Computed values

Tc₆CoGe in Amm2; a learned potential, which relaxed it where DFT didn't; volume after relaxation with a machine-learning potential only: 13.69 Å3/atom; formation energy of the structure optimised solely with a machine-learnt potential: 0.001 eV atom⁻¹; MLIP hull distance at the MLIP-optimized geometry: 71 meV/atom
Cu₄CdSeI₄ in I4̄m2; a learned potential, which relaxed it where DFT didn't; volume after relaxation with a machine-learning potential only: 26.95 Å3/atom; formation energy of the structure optimised solely with a machine-learnt potential: -0.370 eV atom⁻¹; MLIP hull distance at the MLIP-optimized geometry: 25 meV/atom
Ni4Be3Zn in Im-3m; a learned potential, which relaxed it where DFT didn't; volume after relaxation with a machine-learning potential only: 9.67 Å3/atom; formation energy of the structure optimised solely with a machine-learnt potential: -0.324 eV atom⁻¹; MLIP hull distance at the MLIP-optimized geometry: 95 meV/atom
YScRuSn in F4̄3m; a learned potential, which relaxed it where DFT didn't; volume after relaxation with a machine-learning potential only: 20.67 Å3/atom; formation energy of the structure optimised solely with a machine-learnt potential: -0.497 eV atom⁻¹; MLIP hull distance at the MLIP-optimized geometry: 237 meV/atom
WTc₃AlB₄ in Pmm2; a learned potential, which relaxed it where DFT didn't; volume after relaxation with a machine-learning potential only: 10.24 Å3/atom; formation energy of the structure optimised solely with a machine-learnt potential: -0.383 eV atom⁻¹; MLIP hull distance at the MLIP-optimized geometry: 40 meV/atom
ScTiPS in R3m; a learned potential, which relaxed it where DFT didn't; volume after relaxation with a machine-learning potential only: 16.65 Å3/atom; formation energy of the structure optimised solely with a machine-learnt potential: -1.578 eV atom⁻¹; MLIP hull distance at the MLIP-optimized geometry: 119 meV/atom
CsSiI3 in Pm-3m; a learned potential, which relaxed it where DFT didn't; volume after relaxation with a machine-learning potential only: 37.72 Å3/atom; formation energy of the structure optimised solely with a machine-learnt potential: -0.788 eV atom⁻¹; MLIP hull distance at the MLIP-optimized geometry: 152 meV/atom
Ti₂NbC₃ in P6₃/mmc; a learned potential, which relaxed it where DFT didn't; volume after relaxation with a machine-learning potential only: 10.58 Å3/atom; formation energy of the structure optimised solely with a machine-learnt potential: -0.726 eV atom⁻¹; MLIP hull distance at the MLIP-optimized geometry: 143 meV/atom
CaRh₂P₂ in I4/mmm; the learned potential PET-MAD, at its own relaxed structure and not DFT's; volume after relaxation with a machine-learning potential only: 15.59 Å3/atom; formation energy of the structure optimised solely with a machine-learnt potential: -1.063 eV atom⁻¹; MLIP hull distance at the MLIP-optimized geometry: 26 meV/atom
KIn₂ in Imma; a learned potential, which relaxed it where DFT didn't; volume after relaxation with a machine-learning potential only: 30.81 Å3/atom; formation energy of the structure optimised solely with a machine-learnt potential: -0.180 eV atom⁻¹; MLIP hull distance at the MLIP-optimized geometry: -9 meV/atom
La₂ReO₂N₂ in I4/mmm; a learned potential, which relaxed it where DFT didn't; volume after relaxation with a machine-learning potential only: 15.15 Å3/atom; formation energy of the structure optimised solely with a machine-learnt potential: -2.035 eV atom⁻¹; MLIP hull distance at the MLIP-optimized geometry: 109 meV/atom
Hf₄Sb₃ in I4̄3d; a learned potential, which relaxed it where DFT didn't; volume after relaxation with a machine-learning potential only: 21.99 Å3/atom; formation energy of the structure optimised solely with a machine-learnt potential: -0.610 eV atom⁻¹; MLIP hull distance at the MLIP-optimized geometry: 55 meV/atom
LiY₄Ir₂I₂ in R3̄m; a learned potential, which relaxed it where DFT didn't; volume after relaxation with a machine-learning potential only: 27.09 Å3/atom; formation energy of the structure optimised solely with a machine-learnt potential: -0.932 eV atom⁻¹; MLIP hull distance at the MLIP-optimized geometry: 108 meV/atom
cesium niobate in P4mm; a learned potential, which relaxed it where DFT didn't; volume after relaxation with a machine-learning potential only: 17.58 Å3/atom; formation energy of the structure optimised solely with a machine-learnt potential: -2.670 eV atom⁻¹; MLIP hull distance at the MLIP-optimized geometry: 60 meV/atom
Ca₈NiGe in Fm3̄m; a learned potential, which relaxed it where DFT didn't; volume after relaxation with a machine-learning potential only: 37.20 Å3/atom; formation energy of the structure optimised solely with a machine-learnt potential: -0.097 eV atom⁻¹; MLIP hull distance at the MLIP-optimized geometry: 122 meV/atom
rhodium monosulfide in P6₃/mmc; the learned potential PET-MAD, at its own relaxed structure and not DFT's; volume after relaxation with a machine-learning potential only: 14.69 Å3/atom; formation energy of the structure optimised solely with a machine-learnt potential: -0.383 eV atom⁻¹; MLIP hull distance at the MLIP-optimized geometry: 190 meV/atom
ZrC₂N₂S₃ in P1̄; a learned potential, which relaxed it where DFT didn't; volume after relaxation with a machine-learning potential only: 21.64 Å3/atom; formation energy of the structure optimised solely with a machine-learnt potential: -0.311 eV atom⁻¹; MLIP hull distance at the MLIP-optimized geometry: 412 meV/atom
YInI in P4/nmm; a learned potential, which relaxed it where DFT didn't; volume after relaxation with a machine-learning potential only: 27.95 Å3/atom; formation energy of the structure optimised solely with a machine-learnt potential: -0.886 eV atom⁻¹; MLIP hull distance at the MLIP-optimized geometry: 173 meV/atom
Sr₃In₂N in Pmmn; a learned potential, which relaxed it where DFT didn't; volume after relaxation with a machine-learning potential only: 27.81 Å3/atom; formation energy of the structure optimised solely with a machine-learnt potential: -0.531 eV atom⁻¹; MLIP hull distance at the MLIP-optimized geometry: 51 meV/atom
LaNiBi in I41md; the learned potential PET-OMATPES, at its own relaxed structure and not DFT's; volume after relaxation with a machine-learning potential only: 25.36 Å3/atom; formation energy of the structure optimised solely with a machine-learnt potential: -0.675 eV atom⁻¹; MLIP hull distance at the MLIP-optimized geometry: 190 meV/atom
ZnScTe in P4/nmm; a learned potential, which relaxed it where DFT didn't; volume after relaxation with a machine-learning potential only: 22.15 Å3/atom; formation energy of the structure optimised solely with a machine-learnt potential: -0.709 eV atom⁻¹; MLIP hull distance at the MLIP-optimized geometry: 228 meV/atom
HfNb2B2 in Amm2; a learned potential, which relaxed it where DFT didn't; volume after relaxation with a machine-learning potential only: 13.30 Å3/atom; formation energy of the structure optimised solely with a machine-learnt potential: -0.601 eV atom⁻¹; MLIP hull distance at the MLIP-optimized geometry: 80 meV/atom
HfMoTe in P4/nmm; a learned potential, which relaxed it where DFT didn't; volume after relaxation with a machine-learning potential only: 21.61 Å3/atom; formation energy of the structure optimised solely with a machine-learnt potential: -0.430 eV atom⁻¹; MLIP hull distance at the MLIP-optimized geometry: 153 meV/atom
Mg₂BeB in P6₃/mmc; a learned potential, which relaxed it where DFT didn't; volume after relaxation with a machine-learning potential only: 14.61 Å3/atom; formation energy of the structure optimised solely with a machine-learnt potential: 0.165 eV atom⁻¹; MLIP hull distance at the MLIP-optimized geometry: 227 meV/atom